{"formula": "hydroxylated α-Al2O3(0001), with 15.3 bridging OH per nm²", "case": "Cl atom (in Cl2OV; bonded to V; accepting an H bond from O; Cl-V 2.24 Å) of the adsorbed product of the step O-H* + VOCl3 → O-VOCl2* + HCl, coverage 0.73 per nm²", "xc": "r²SCAN on r²SCAN+rVV10 geometries", "remark": "the product may have lower forms", "Bader atomic charge q(Cl) in the electronic ground state [e]": -0.56, "Bader charge on Cl in the core-hole state, including the charge of the hole [e]": 0.08, "gain in QTAIM electron population of the adsorbate due to the core hole (exaggerates the charge transfer)": 0.26}
{"formula": "step RuCl₂(CO)₃* + B* → RuCl(CO)₃* + BCl* on Ru(0001) with a preadsorbed B coverage of 23.9 nm⁻²", "case": "1.59 nm² cell", "xc": "RPBE//rev-vdW-DF2", "remark": "an adsorbed state may be short-lived; the barrier may be too high, as the path starts above the reactants' lowest state; the surface itself rearranges; the layer rearranges into a higher form than its reference, and a lower one may exist; the search may have missed a lower arrangement of the layer", "activation energy relative to the separately adsorbed reactants [eV]": 2.30}